First-principles data

compound, space group, system, method, remark, result
Nb3V3IrAu, "R3, #146", -, PET-OMat-S (machine-learned potential), -, average volume per atom 15.9 Å^3/atom
TiIrCoAl, "P4mm, #99", "Ni_Ir center, 1 in 8", HSE, -, D(E) averaged from about 0.4 eV below to about 0.4 eV above E_F 0.357 states/eV per atom
Hf5NbRh4, P4/mmm, "(110) surface, 7.0 Å film", HSE, doubtful, D(E) averaged from about 0.2 eV below to about 0.2 eV above E_F 0.633 states/eV per atom
Mo3Te4, R-3, "Hf substituting for Mo, 1 in 12", r²SCAN, -, "length of lattice vector a 10.62 Å; c 11.92 Å; ⟨d_NN⟩ (dopant site, 9-fold coordination) 2.996 Å; relative change in volume per atom 2.275 %"